Simulation summary

BiTeCl, sheet, +0.8% uniaxial strain along a shortest lattice vector
functional: PBEsol
mean nearest-neighbour distance: 2.944 Å
distance between the outermost atomic planes: 3.356 Å
minimum distance from Te to its nearest neighbors: 3.009 Å
distance from Te to its farthest first-shell neighbor: 3.014 Å
in-plane transverse strain: -0.208 %

F3 Lu1 (Pm-3m), lattice parameters set to ScF<sub>3</sub> values
functional: PBE
mean nearest-neighbour distance: 2.035 Å
⟨d⟩ from the Lu site to its 6 NNs: 2.035 Å